DFT results

With r2SCAN, we obtain for an O atom (bonded to 1 In and 2 Ga; 3.17 Å from the defect) at interstitial H (charge -1; as a hydroxyl; nearest metals Ga at 2.5 Å, Ga at 2.6 Å, In at 2.9 Å, In at 3.1 Å and Ga at 3.3 Å) in amorphous indium gallium oxide with an atomic In:Ga ratio of 1:2 (remark: such values missed their lab check; a learned potential made the glass; it may ionize in a larger cell; metals trap two of the electrons, and in HSE06 such forms are almost never as stable as charge +1) a ¹⁷O NMR quadrupolar coupling parameter C_Q of 5.70 MHz and an EFG asymmetry parameter η of 0.30. With LAK on r2SCAN geometries, we obtain for an O atom (bonded to 1 In, 1 Ga and 2 Zn; 2.67 Å from the defect) at interstitial H (charge -1; as H on metal; nearest metals In at 1.7 Å, Zn at 2.7 Å, Zn at 2.9 Å, Ga at 3.3 Å and Ga at 3.8 Å) in amorphous In-Ga-Zn oxide (In:Ga:Zn = 2:3:1) (remark: such values missed their lab check; a learned potential made the glass; usually not the lowest form at this charge; includes a lasting rearrangement of the glass) a ¹⁷O NMR quadrupolar coupling parameter C_Q of -1.50 MHz. With LAK on r2SCAN geometries, we obtain for an O atom (bonded to 3 In and 1 Ga; 3.47 Å from the defect) at interstitial H (charge -1; as H on metal; nearest metals In at 1.7 Å, Zn at 2.2 Å, Ga at 3.0 Å, In at 3.1 Å and In at 3.5 Å) in amorphous In-Ga-Zn oxide (In:Ga:Zn = 10:1:1) (remark: such values missed their lab check; a learned potential made the glass; usually not the lowest form at this charge; includes a lasting rearrangement of the glass) a ¹⁷O NMR quadrupolar coupling parameter C_Q of -1.85 MHz. Calculations on an O atom (bonded to 2 Ga and 1 Zn; 2.46 Å from the defect) at interstitial H (charge -1; as H on metal; nearest metals Ga at 1.5 Å, Zn at 2.1 Å, Ga at 2.5 Å, Ga at 2.8 Å and Ga at 2.9 Å) in amorphous gallium zinc oxide with an atomic Ga:Zn ratio of 5:1 with r2SCAN (remark: such values missed their lab check; a learned potential made the glass; usually not the lowest form at this charge) yield a ¹⁷O NMR quadrupolar coupling parameter C_Q of 5.39 MHz and an EFG asymmetry parameter η of 0.28.